First-principles data

low-density a-InGaZnO₄ (5.24 g/cm³) with interstitial O, charge -2, as an oxide ion, with O bonded to Ga at 1.84 Å, Zn at 1.90 Å, In at 2.15 Å by r2SCAN (remark: a learned potential made the glass) → highest defect-mode frequency in the harmonic, fixed-host approximation 648 1/cm, Bader charge on that O atom -1.30 e
fluorine-on-oxygen substitutional defect in amorphous indium-gallium-zinc oxide (In:Ga:Zn molar ratio of 1:2:1), charge +1, as a fluoride ion, with F bonded to Ga at 2.04 Å, Zn at 2.10 Å, In at 2.21 Å by r2SCAN (remark: a learned potential made the glass) → highest defect-mode frequency in the harmonic, fixed-host approximation 356 1/cm, Bader charge on that F atom -0.79 e
oxygen interstitial defect in a-Ga-Zn-O, Ga/Zn = 1/5, charge -2, as an oxide ion, with O bonded to Zn at 1.94 Å, Zn at 1.94 Å, Zn at 2.01 Å, Zn at 2.02 Å by r2SCAN (remark: a learned potential made the glass) → highest defect-mode frequency in the harmonic, fixed-host approximation 507 1/cm, Bader charge on that O atom -1.27 e
fluorine-on-oxygen substitutional defect in amorphous indium-gallium-zinc oxide (In:Ga:Zn molar ratio of 1:1:2), charge +1, as a fluoride ion, with F bonded to Zn at 2.25 Å, Zn at 2.27 Å, In at 2.29 Å, In at 2.33 Å by r2SCAN (remark: a learned potential made the glass) → highest defect-mode frequency in the harmonic, fixed-host approximation 266 1/cm, Bader charge on that F atom -0.81 e
N on O's site in amorphous In-Zn oxide (In:Zn = 1:2), charge -1, as a nitride ion, with N bonded to Zn at 1.93 Å, In at 2.14 Å, In at 2.18 Å, In at 2.20 Å by r2SCAN (remark: a learned potential made the glass) → highest defect-mode frequency in the harmonic, fixed-host approximation 618 1/cm, Bader charge on that N atom -1.55 e
one F atom replacing one O atom in amorphous Ga-Zn oxide (Ga:Zn atomic ratio 1:1), charge -1, as a fluoride ion, with two electrons trapped near it, with F bonded to Ga at 1.95 Å, Zn at 2.09 Å, Zn at 2.11 Å by r2SCAN (remark: a learned potential made the glass) → highest defect-mode frequency in the harmonic, fixed-host approximation 392 1/cm, Bader charge on that F atom -0.81 e
interstitial O in amorphous In-Ga-Zn oxide (In:Ga:Zn = 2:1:2), charge -2, as an oxide ion, with O bonded to Zn at 1.92 Å, Ga at 1.93 Å, In at 2.15 Å, Ga at 2.27 Å by r2SCAN (remark: a learned potential made the glass) → highest defect-mode frequency in the harmonic, fixed-host approximation 543 1/cm, Bader charge on that O atom -1.31 e